DFT (LDA) gives a Hg₄S₂SeTe(010) slab (Cm) (10.8 Å film) (remark: doubtful: it includes the strain energy of another functional's geometry) an E_surf of 0.4 J m-2. DFT-PBEsol predicts that the (11-20) surface of wurtzite AlN (P63mc) (9.4 Å film) has an ionization potential of 5.9 eV. In experiments on AlN (P63mc), the ionisation energy is 9.5 eV (air-exposed epitaxial film, unchanged after sputter and anneal, synchrotron ARUPS). PBE+D3(BJ) gives an ultrathin sheet of Ti₂N₂ClBr (Pmm2) (1 layer) (remark: doubtful) an ionization potential of 6.1 eV. hybrid DFT (HSE06) gives a (001) surface slab of ordered Mg₀.₅Zn₀.₅O (about 11 Å thick, with Hg for the outermost Zn) an electron affinity of 3.2 eV.